First-principles data

crystal; symmetry; system; theory; remark; result
Pt2Te; No. 194; +3% [1-100] uniaxial strain; PBEsol; -; "mean density of states in a window of roughly ±0.2 eV centred on EF 0.479 states/eV per atom; E_strain 5.084 meV/atom; uniaxial stress (tension positive) 2.903 GPa"
Hf2PdAu3; P4mm; -; r²SCAN; -; "a 3.523 angstrom; cell parameter along the c axis 8.667 angstrom; ρ_calc 16.28 g/cc; average nearest-neighbor distance 2.847 angstrom"
PbAl4Sb4S; No. 160; -; PET-OMat-S (machine-learned potential); -; average volume per atom 31 Å3/atom
VPd2Pt; No. 123; -0.8% isotropic strain within the (100) plane; r2SCAN+SOC; -; theoretical bandgap energy 0.0 eV
Ba6SeSTe4; No. 12; -; r²SCAN; -; avg. NN distance at the Ba site (6 neighbors) 3.444 angstrom
In3P2As; No. 44; -; PBEsol; doubtful: the gap is so narrow that the bands may be inverted; conduction-band effective mass 0.02 m_e
CuNiGe3O8; No. 8; -; HSE06; -; "a 9.743 angstrom; cell length b 5.658 angstrom; cell parameter along the c axis 4.917 angstrom; ρ_calc 5.825 g/cc; average nearest-neighbor distance 1.882 angstrom; lattice parameter β (conventional cell) 100.0 deg"
In4As2PSb; No. 82; +1% isotropic strain within the (001) plane; PBEsol; -; lowest optical-branch frequency at the BZ center (negative for an imaginary mode) 48.15 cm-1